r²SCAN gives a neutral Pt interstitial in Au4Pt [I4/m] (30-atom cell, Pt-rich) a formation enthalpy of 3.52 eV.
r²SCAN predicts that the SnAgNb4C2 (11-20) surface [P-6m2] (6.3 Å film) has an average distance from each atom to its closest neighbor of 2.270 angstrom, a slab thickness between the outermost nuclei of 5.552 angstrom and a minimum nearest-neighbour distance of 2.051 angstrom.
HSE predicts that the Ti2NbC3 (11-20) surface [P-3m1] (9.2 Å film) has a workfunction of 3.84 eV.
r²SCAN gives In2Ni2Ca [P-1] a V/N of 20.0 Å³ per atom.
SOGGA predicts that TiZr2HfO8 [Imm2] (remark: doubtful: it includes the strain energy of another functional's geometry) has a ΔHf of -3.35 eV per atom.
PBEsol+DMFT gives the Co6Ti2B (111) surface [Fm-3m] (8.4 Å film) a largest persistent d-electron local moment in the paramagnet of 0.495 μ_B, a maximum instantaneous local moment of a d shell of 1.616 μ_B and a quasiparticle mass enhancement 1/Z of 1.744.
SevenNet-0 (machine-learned potential) predicts that Al2Cu4AgNi [R3m] (remark: without LO-TO splitting) has a maximum zone-center phonon frequency (no LO-TO splitting) of 289 cm^-1.
HSE predicts that a (101) film of Ti3Mo2Zn (about 9 Å thick ({310} on the underlying cubic axes), with Zr for the outermost Ti) has a calculated energy gap of 0.00 eV.